DFT results

Formula  Space group  Theory  Lattice parameter along the a axis [Å]  b-axis length [Å]  Lattice constant c [Å]  Density [g/cm3]  Nearest-neighbor distance averaged over all atoms [Å]  Average distance d_avg from Cu to the 6 nearest atoms [Å]
SrCu2Sn2  P-1  DFT-r2SCAN  4.304  4.843  6.034  6.711  2.716  2.624